Task: estimate the optPBE-vdW result for Sb<sub>4</sub>CuNiC<sub>2</sub>S<sub>4</sub> (space group Cm) (remark: doubtful: it includes the strain energy of another functional's geometry).
Answer: mixing energy relative to Sb<sub>2</sub>CuCS<sub>2</sub> and Sb<sub>2</sub>NiCS<sub>2</sub> in the P3m1 structure -2.036 meV/atom